Computed values

Task: estimate the r²SCAN+rVV10 result for the reaction PH3(g) → PH2* + H* (dissociative adsorption) at the two atoms of one dimer (bare Ge and bare Ge) on otherwise hydrogen-terminated Ge(001) 2x1 surface (surface supercell of 2.56 nm²) (remark: this method missed its lab check on barriers).
Answer: activation energy from the adsorbed state 0.76 eV, transition state energy with respect to the isolated reactants -0.20 eV and ΔE‡_rev 1.53 eV

Q: What does ωB97M-V//r²SCAN+rVV10 with a CCSD(T) cluster correction give for the reaction O-SiH2(NEt2)* + H2O → O-SiH2(OH)* + HNEt2 (co-reactant's ligand exchange; following O-H* + SiH2(NEt2)2 → O-SiH2(NEt2)* + HNEt2; the grafted Si is bonded to one O of the surface) on α-cristobalite SiO2(101) with single silanols (one OH per surface Si) at 4.9 per nm² (surface supercell of 1.63 nm²) (remark: r2SCAN+rVV10 missed its lab check on barriers; the saddle covers only part of the step)?
A: The activation energy from the adsorbed state is 0.66 eV, the transition state energy with respect to the isolated reactants is 0.02 eV, the barrier for the back reaction of the adsorbed products is 1.11 eV and the E_a,overall incl. desorption (largest energy increase from any state to a later one) is 0.85 eV.

Task: estimate the rev-vdW-DF2//r²SCAN+rVV10 result for the etch step H2O2(g) → H2O (near the surface, with no covalent bond to it) + O (on the site's own Ge and its neighbour Si), with the surface's Ge-Si (the named bond) parted (the first reaction of H2O2 near the Ge-Si dimer bond of (*Si)2(*SiH)GeH; Ge in place of the reacting Si atom) on Si(100)-(2×1), with one H on each dimer atom (1.18 nm² cell) (remark: r2SCAN+rVV10 missed its lab check on barriers; another bond may react more easily).
Answer: activation energy from the adsorbed state 0.56 eV, TS energy relative to separated reactants 0.35 eV, activation barrier in the reverse direction 4.78 eV and largest cumulative energy rise between any state and a later one on the reaction pathway 0.56 eV

Task: estimate the HSE06-D3(BJ)//r²SCAN+rVV10 result for the reaction C2H2(g) → C2H2* (addition to dangling bonds; one C atom bonds to each site) at the two atoms of one dimer (bare Ge and bare Ge) on otherwise chlorine-terminated Si(001) 2x1 surface (surface supercell of 2.36 nm²) (remark: r2SCAN+rVV10 missed its lab check on barriers).
Answer: activation energy from the adsorbed state 0.27 eV, transition state energy with respect to the isolated reactants -0.53 eV and ΔE‡_rev 1.81 eV

Q: What does rev-vdW-DF2//r²SCAN+rVV10 give for the reaction Ge2H6(g) + H* → GeH3* + GeH4(g) (exchange with a surface group; the molecule's Ge atom gives one of its own H atoms to the leaving group, and takes the surface's) at a surface Si atom on hydrogen-passivated silicon (001) 2×1 surface with one buried C atom just under the reaction site (surface supercell of 2.36 nm²) (remark: not checked against measurements)?
A: The activation energy from the adsorbed state is 1.41 eV, the transition state energy with respect to the isolated reactants is 1.08 eV, the barrier for the back reaction of the adsorbed products is 1.35 eV and the E_a,overall incl. desorption (largest energy increase from any state to a later one) is 1.41 eV.

Q: What does r²SCAN+rVV10 give for the reaction C3H7O* + H* → iPrOH at a full inhibitor layer of isopropanol (bound by iPrOH + OH* → C3H7O* + H2O; 3.6 per nm²) on amorphous Al2O3 with 7.2 OH per nm² (1.11 nm² cell) (remark: this method missed its lab check on layers' densities and losses; one patch of a glass that a learned potential made; the slab has a lower form)?
A: The E_a is 0.80 eV, the ΔE_r (products adsorbed on the surface) is 0.35 eV, the reaction energy with products at infinite separation is 1.32 eV and the E_des of the gaseous product is 0.97 eV.

Q: What does HSE06-D3(BJ)//r²SCAN+rVV10 give for the reaction Cl* + H* → HCl(g) (recombinative desorption) at the two atoms of one dimer (Si-Cl and Si-H) on hydrogen-covered Si(001)-(2×1) surface, apart from the reaction site, with one antimony atom directly underneath that site (surface supercell of 2.36 nm²) (remark: r2SCAN+rVV10 missed its lab check on barriers)?
A: The E_a is 2.00 eV, the barrier for the back reaction of the adsorbed products is 0.23 eV and the E_a,overall incl. desorption (largest energy increase from any state to a later one) is 2.00 eV.

Q: What does PBE0-D3(BJ) on r²SCAN+rVV10 geometries give for the reaction Si-O + H2O → Si-OH + H-O of one molecule with one Si-O bond in vitreous MgSiO3 (for the bond with the lowest-energy transition state found) (remark: barely checked against measurements; a learned potential made the glass; probably about 0.2 eV too low, to judge by coupled cluster on molecules; the search is unsure in glasses with a metal; the attacked bond doesn't fully break; includes the molecule's move from another atom, where it may react more easily)?
A: The ΔE‡ relative to the molecule's lowest minimum beside the bond is 0.49 eV.

Task: estimate the rev-vdW-DF2//r²SCAN+rVV10 result for the reaction O-H* + AlMe3 → O-AlMe2* + CH4 (AlMe3 = trimethylaluminium) on amorphous HfO2 with 6.7 OH per 100 Å² of surface (supercell area of 1.19 nm²) (remark: r2SCAN+rVV10 missed its lab check on barriers; one patch of a glass that a learned potential made).
Answer: activation barrier from the adsorbed state 0.23 eV and TS energy relative to separated reactants -1.14 eV

Q: What does rev-vdW-DF2//r²SCAN+rVV10 give for the reaction C4H10O3P* + H2O → BuPO3H2 + OH* at a full inhibitor layer of butylphosphonic acid (bound by BuPO3H2 + OH* → PC4H10O3* + H2O; 3.4 per nm²) on amorphous TiO2 with 4.1 OH per 100 Å² of surface (supercell area of 1.46 nm²) (remark: r2SCAN+rVV10 missed its lab check on layers' densities and losses; an unconfirmed saddle; one patch of a glass that a learned potential made; the products lie above the transition state; the saddle covers only an earlier part of the step; the saddle covers only part of the step; the top comes before the co-reactant splits)?
A: The activation barrier from the adsorbed state is 0.76 eV and the TS energy relative to separated reactants is 0.12 eV.

Q: What does RPBE//r²SCAN+rVV10 give for the etch step (*N)2(*NH)SiF + CH2F2(g) → (*N)2SiF2 + *NH(CH2F) (CH2F2 breaking the Si-N back bond (to *NH)) on β-Si3N4(0001) terminated with 6.0 NH2/nm² and 6.0 NH/nm² (cell area 1.50 nm²) (remark: r2SCAN+rVV10 missed its lab check on barriers)?
A: The activation energy from the adsorbed state is 4.67 eV, the TS energy relative to separated reactants is 4.70 eV and the largest cumulative energy rise between any state and a later one on the reaction pathway is 4.70 eV.

Q: What does RPBE//r²SCAN+rVV10 give for the reaction MoCl5 → MoCl4* + Cl* on clean Cu(111) (supercell area of 0.88 nm²) (remark: r2SCAN+rVV10 missed its lab check on barriers)?
A: The activation barrier from the adsorbed state is 0.20 eV and the TS energy relative to separated reactants is -0.62 eV.

Task: estimate the r²SCAN+rVV10 result for the etch step HBr(g) → Br (on 1 Ta) + H (on 1 C) (HBr breaking its H-Br bond) on TaC (100) surface, no adsorbates (cell area 1.29 nm²) (remark: not checked against measurements; no saddle was found).
Answer: activation energy referenced to the starting configuration of the path 0.00 eV

Task: estimate the r²SCAN+rVV10 result for the reaction Hf(NO3)4 → HfN4O12* (with its ring open) at a full inhibitor layer of acetic acid (bound by AcOH → C2H3O2* + ½ H2; 7.6 per nm²) on clean Ru(0001) (supercell area of 1.57 nm²) (remark: not checked against measurements; an inhibitor lifts off the surface, over an unknown barrier; includes a rearrangement of the surface; the adsorbed precursor is ionized, so this holds only at about one per cell; the inhibitors move aside, over an unknown barrier).
Answer: activation barrier from the adsorbed state 0.52 eV

Task: estimate the RPBE//r²SCAN+rVV10 result for the reaction N-AlMe2* + NH3 → N-AlMe(NH2)* + CH4 (co-reactant's ligand exchange; following N-H* + AlMe3 → N-AlMe2* + CH4; the grafted Al is bonded to one N and one NH2 of the surface) on AlN(10-10) with Al-NH2 and N-H surface groups, one on each top Al and N atom (surface supercell of 0.93 nm²) (remark: r2SCAN+rVV10 missed its lab check on barriers; a higher saddle may lie on the way).
Answer: activation energy from the adsorbed state 1.15 eV, transition state energy with respect to the isolated reactants 1.17 eV and barrier for the back reaction of the adsorbed products 1.99 eV

Q: What does optB88-vdW//r²SCAN+rVV10 give for the reaction BuCCH → C6H9* + H* (by C-H scission, on the surface's metal atoms; BuCCH = 1-hexyne) on bare (100) face of TiN (supercell area of 1.16 nm²) (remark: r2SCAN+rVV10 missed its lab check on barriers)?
A: The activation barrier from the adsorbed state is 1.12 eV and the TS energy relative to separated reactants is 0.12 eV.

Q: What does RPBE//r²SCAN+rVV10 give for the reaction Et2S → C4H9S* + H* (by C-H scission; Et2S = diethyl sulfide) on clean Mo(110) (supercell area of 1.12 nm²) (remark: r2SCAN+rVV10 missed its lab check on barriers)?
A: The activation barrier from the adsorbed state is 0.81 eV and the TS energy relative to separated reactants is -0.16 eV.

Task: estimate the RPBE//r²SCAN+rVV10 result for the etch step *SnF + HCl(g) → *SnF-Cl + H (on 1 F) (HCl splitting its H-Cl bond) on fluorinated rutile SnO2(110), with 4.7 terminal F and 4.7 bridging F per nm² (1.29 nm² cell) (remark: not checked against measurements; sensitive to the slab's thickness).
Answer: activation energy from the adsorbed state 1.45 eV and TS energy relative to separated reactants 1.47 eV

Q: What does rev-vdW-DF2//r²SCAN+rVV10 give for the reaction O-H* + MoCl5 → O-MoCl4* + HCl at a full inhibitor layer of aniline (bound by aniline + OH* → C6H6N* + H2O; 4.2 per nm²), less one molecule per cell, on model native oxide of Cu: Cu2O(100), bridging OH coverage 5.6 per nm² (supercell area of 1.43 nm²) (remark: not checked against measurements; an unconfirmed saddle; the adsorbed precursor is ionized, so this holds only at about one per cell)?
A: The activation barrier from the adsorbed state is 1.20 eV.

Task: estimate the rev-vdW-DF2//r²SCAN+rVV10 result for the reaction Cl* + H* → HCl(g) (recombinative desorption) at the two atoms of one dimer (Si-Cl and Si-H) on otherwise H-covered Si(001)-2×1, with one P atom in the nearest like top site that isn't bonded to the site (no H on P, 2.36 nm² cell) (remark: r2SCAN+rVV10 missed its lab check on barriers; a bare dimer is flat rather than buckled in some state; a lower path may exist; no saddle was found).
Answer: E_a 2.79 eV and E_a,overall incl. desorption (largest energy increase from any state to a later one) 2.79 eV